compound, case, method, remark, lower limit of log10 of the uptake rate on Cu(111) over that on hydroxylated Si3N4 (150 °C), lower limit of log10 of the uptake rate on Cu(111) over that on hydroxylated Si3N4 (250 °C), lower limit of log10 of the uptake rate on Cu(111) over that on hydroxylated Si3N4 (350 °C), upper limit of log10 of the uptake rate on Cu(111) over that on hydroxylated Si3N4 (150 °C), upper limit of log10 of the uptake rate on Cu(111) over that on hydroxylated Si3N4 (250 °C), upper limit of log10 of the uptake rate on Cu(111) over that on hydroxylated Si3N4 (350 °C)
Cu(111) (bare) versus β-phase Si₃N₄(0001) terminated by OH at 6.0 per nm² and NH at 6.0 per nm², "initial uptake of HfCl4 after the inhibitor (dimethylamino)trimethylsilane (100 Pa; a layer with a one-molecule gap in each cell wherever it stays), precursor at 10 Pa", transition-state theory on optB88-vdW//r²SCAN+rVV10 (no better than guessing on published processes), "r2SCAN+rVV10 missed its lab check on sticking probabilities; first steps on ideal surfaces, not a film's selectivity; the limits are for a further step that takes 1 s or no time; the slab has a lower form; this approach missed its lab check on selectivity; uptake on hydroxylated Si3N4 is rough", -8.1, -9.6, -10.6, 0.0, 0.0, 1.7